First-principles data

the gas-phase ligand exchange Ti(N(CH3)2)4 + SiH2I2 → Ti(N(CH3)2)3I + SiH2IN(CH3)2 by ωB97M-V//ωB97X-D3(BJ) (remark: not checked against measurements) -> molar reaction enthalpy Δ_rH at T = 298 K -99.9 kJ mol⁻¹, free enthalpy of reaction Δ_rG at 100 °C and 1 bar -98.2 kJ mol⁻¹, free enthalpy of reaction Δ_rG at 200 °C and 1 bar -98.0 kJ mol⁻¹, free enthalpy of reaction Δ_rG at 300 °C and 1 bar -97.8 kJ mol⁻¹, free enthalpy of reaction Δ_rG at 400 °C and 1 bar -97.6 kJ mol⁻¹
ZrF3* → ZrF2* + F* on D0₂₃-ZrAl3(110), Al-terminated by rev-vdW-DF2 (remark: this method missed its lab check) -> intrinsic activation energy of the surface step, from the adsorbed reactant 0.70 eV
the reaction HfCp(NH)Cl2* → Hf(HCl)CpNCl* on Hf/N-terminated HfN(100) by r²SCAN+rVV10//rev-vdW-DF2 (remark: this method puts whole depositions too far uphill) -> ΔE of reaction with adsorbates at infinite separation 2.80 eV
β-Ga2O3 (space group C2/m, #12), titanium–oxygen defect pair (Ti(Ga)–O(i)), defect charge -1, Ga site with CN = 6, host d(Ga–O) = 1.94–2.07 Å by DFT-r2SCAN (remark: such values missed their lab check) -> initial-state chemical shift of the O 1s binding energy with respect to the defect-free host, averaged over 2 atoms located 3.1 Å from the center of the defect -0.57 eV, initial-state chemical shift of the O 1s binding energy with respect to the defect-free host, averaged over 2 atoms located 3.5 Å from the center of the defect -0.46 eV
adsorbed cyclo-CH2CH2CH2CH2CH2CH on the (100) surface of iridium by rev-vdW-DF2 (remark: this method missed its lab check) -> E_f (vs. CH4(g), H2(g)) 3.39 eV
RuTi (space group Pm-3m), Ni migration by the vacancy mechanism, on Ti's site, paired with a vacancy of Ti by RPBE on r²SCAN geometries (remark: not checked against measurements; an upper bound; activation energies built on it missed their lab check) -> 3D migration barrier 2.44 eV, energy of the highest solute–vacancy exchange transition state above the lowest-energy solute–vacancy pair 2.03 eV
missing nitrogen atom with 2 added hydrogen atoms near the interface of Si3N4 with the polar faces of GaN, N-face (000-1) GaN/a-Si3N4 interface 2, 1.4 Å into the Si3N4 by HISS (remark: one site in one model; the passivant doesn't stay bonded at the defect; the same calculation in HSE06 missed its lab check) -> (+3/+1) charge transition level above the VBM of GaN 1.98 eV
acid–base equilibrium [Sc(C2HO4)(H2O)5]²⁺ ⇌ H⁺ + [Sc(C2O4)(H2O)5]⁺ in aqueous medium, ligand, in any protonation state: oxalate by ωB97M-V/SMD//B3LYP-D4 with 12 explicit outer waters plus a DLPNO-CCSD(T) correction found without them (remark: the same calculation in ωB97M-V/SMD missed its lab check; the method's mean absolute error on like measurements is 1.9 log units) -> negative base-10 logarithm of the acid dissociation constant at 25 °C -2.6
the reaction Si2Cl6* → SiCl2SiCl3* + Cl* on Ni-terminated δ-Ni2Si(100) (axes b < a < c) precovered with 1.9 CH2CHCH2 per nm², 1.05 nm² cell by harmonic transition-state theory on rev-vdW-DF2 (remark: this method missed its lab check on clean surfaces' barriers; the saddle is mainly another motion than the bond's breaking; may be too fast, as any rise to the separated fragments isn't counted) -> decadic logarithm of the forward rate coefficient in s⁻¹ at 200 °C 9.6, decadic logarithm of the forward rate coefficient in s⁻¹ at 300 °C 10.1, decadic logarithm of the forward rate coefficient in s⁻¹ at 400 °C 10.4
o-HfO2 (space group Pca21, #29), magnesium–magnesium defect pair (Mg(Hf)–Mg(Hf)), charge -1, spin 1/2, about C1 symmetry, nucleus: Hf with 7 O at 2.04 to 2.30 Å, 2.3 Å from the atom with the most spin by PBEsol on HSE06 geometries (remark: this charge is never the stable one; the electron may be partly the host's own; the isotropic part lacks core polarization) -> isotropic component of the ¹⁷⁷Hf hyperfine tensor -6.45 MHz, dipolar ¹⁷⁷Hf hyperfine coupling constant T (A∥ = a_iso + 2T) -0.36 MHz
reaction Cu(hfac)* → Cu* + hfac* on Al/Cu-terminated θ-CuAl2(101), hfac: hexafluoroacetylacetonate by harmonic transition-state theory on optB88-vdW//rev-vdW-DF2 (remark: the same calculation in rev-vdW-DF2 missed its lab check on barriers; the surface itself rearranges; the saddle has no imaginary mode on a rigid slab; the barrier may be far too high, as the path may not begin at the reactant's lowest pose) -> log10(k_rev/s⁻¹) at 300 °C, per site at unit coverages 8.3
otherwise H-covered Ge(001)-2×1, reaction BCl2* + H* → BCl* + HCl(g) (elimination from an adsorbed fragment; the group's Cl leaves with the other site's H, and its B atom bonds to that site) at the two atoms of one dimer (Ge-BCl2 and Ge-H), 2.56 nm² cell by RPBE//r²SCAN+rVV10 (remark: not checked against measurements; other bonds change too) -> reaction energy including product desorption 1.84 eV, E_rxn, adsorbed final state, no desorption 1.92 eV, energy required to desorb the gaseous product -0.07 eV
cleavage of the Ge–O bond by HF in water for the Ge(OH)3-OSiH3 cluster model of oxidized SiGe, with 4 extra explicit water molecules and 1 M etchant, via an associative route by ωB97M-V/SMD//B3LYP-D4 (remark: this method missed its lab check) -> relative free energy of the product complex (PC) at 25 °C, with the sum of the isolated reactants set to zero 22.1 kJ mol⁻¹
a-GeSe2, reaction Se-Se + HCl → Se-Cl + H-Se of one molecule with one Se-Se bond, representative 2.35 Å Se–Se bond, attacked Se with 1 Se + 1 Ge neighbours, leaving Se with 1 Se + 1 Ge at 99° to the bond by r²SCAN on r²SCAN+rVV10 geometries (remark: the same calculation in r2SCAN+rVV10 missed its lab check on reaction energies; a learned potential made the glass) -> ΔE_rxn (vs. free molecule + empty glass, negative = favourable) 0.84 eV
aqueous cleavage of the Si-Si bond of SiH(OSiH3)(SiH3)-SiH3 (a cluster model of silicon's native oxide) by HF with H3O⁺, 3 extra explicit H2O, [preassociated etchant] = 1 M, direct route, no adduct by r²SCAN-D4/SMD//B3LYP-D4 (remark: this method missed its lab check; the change with temperature is unreliable) -> per-bond log10 TST rate (rate in s⁻¹) for 1 M preassociated etchant at T = 80 °C -7.7
beryllium-doped ZnO, hexagonal BN-like polymorph with planarity enforced, 8.33% cation-site doping, lattice-matched in plane to wurtzite (0001), biaxially strained by -1%, one SQS supercell (Zn44Be4O48) by HSE06 on r²SCAN+rVV10 geometries (remark: this method missed its lab check) -> calculated E_g (counting any defect levels) 2.99 eV
gas-phase dissociative ionization e⁻ + MnCp(CO)(NCMe) → MnCp(CO)⁺ + MeCN + 2 e⁻, NCMe: acetonitrile by ωB97M-V//ωB97X-D3(BJ) (remark: not checked against measurements; a ground state's spin is unsure) -> minimum energy thermochemically required for the reaction at 0 K 6.65 eV
AlH(CH3)2 on NiAl(110) with mixed Al/Ni termination and a dmap precoverage of 2.4 per nm², 1.64 nm² cell, dmap: 1-dimethylamino-2-propoxide by RPBE//rev-vdW-DF2 (remark: the same calculation in rev-vdW-DF2 missed its lab check on clean surfaces; the layer rearranges into a higher form than its reference, and a lower one may exist; an adsorbed state may be short-lived; the layer has a lower arrangement that the search missed; the clean surface's cell may differ in width; it binds differently on the clean surface) -> coverage-induced change in adsorption energy from the clean surface (positive if weaker) 0.58 eV
beta-SiC, substitutional scandium impurity at the silicon site, total magnetization (μB): 0 for q = +1, 1 for q = 0 by DFT-HSE06 (remark: the spin is unsure; may be a broken-symmetry spin state; the carrier changes its orbital on the way; from an extrapolated curve; such barriers missed their lab check, and real ones can be far lower) -> classical barrier to hole trapping by the defect in charge state 0, from configuration-coordinate curves 0.08 eV, Marcus hole-capture barrier, q = 0 0.08 eV
an O vacancy with 2 N in place of 2 O beside it near the interface of amorphous ZrO2 on amorphous Al2O3, 0.1 Å into the amorphous Al2O3 from interface 1 by TASK (remark: one site in one model; involves a charge at which two N have bonded as N2 or its anion; a nearby site is lower; a lower state of another sort isn't counted; the defect moves or rebonds away from this site; includes a wider rearrangement of the stack; the same calculation in HSE06 missed its lab check) -> thermodynamic transition level ε(+2/0) relative to the valence band maximum of amorphous ZrO2 2.43 eV
β-Si3N4, carbon–magnesium defect pair (C(Si)–Mg(Si)), charge -1, spin 1/2, about C1 symmetry, nucleus: Si with 4 N at 1.70 to 1.75 Å, 1.7 Å from the atom with the most spin by PBEsol on HSE06 geometries -> spin-up minus spin-down electron count in the atom's Voronoi cell 0.012 electrons
hydroxylated wurtzite ZnO(0001), with 5.6 bridging OH per nm², reacted trisilylamine (split into H8NSi3 (on O and Zn) and H (on Zn)), coverage 0.92 per nm² by r²SCAN on r²SCAN+rVV10 geometries (remark: the slab has an unscreened polarization field; other products may be lower) -> adsorbate-induced VL shift vs. the surface before adsorption 1.42 eV
P21/c monoclinic HfO2 with 3.12% La and 3.12% Y cation-site substitution and 1.56% compensating O-site vacancies, fully relaxed Hf30LaYO63 supercell, one special quasi-random structure by r²SCAN+rVV10 -> effective coordination number (ECN) of O 3.4, mean bond length around O 2.131 Å
additional nickel atom in the amorphous AlN matrix, defect charge +2, E_F at mid-gap, mean over cells (lowest-energy site in each) by PBEsol on r²SCAN geometries (remark: not checked against measurements; a learned potential made the glass) -> solution energy with respect to elemental bulk Ni 1.98 eV, E_sol vs. isolated Ni atom -3.48 eV